{"formula": "CoPrGe₂", "sg": "Cmcm", "xc": "r²SCAN", "bulk modulus B [GPa]": 96}